C4Hf2TiW (space group C2/m), neutral W vacancy (V_W), relative to the pure elements, supercell of 32 atoms by DFT-PBE -> defect formation enthalpy ΔHf 5.56 eV
rock-salt ClRb, neutral native Rb interstitial (Rb_i), 32-atom host supercell, Rb-rich regime by AM05 (remark: doubtful: it includes the strain energy of another functional's geometry) -> defect formation enthalpy ΔHf 2.88 eV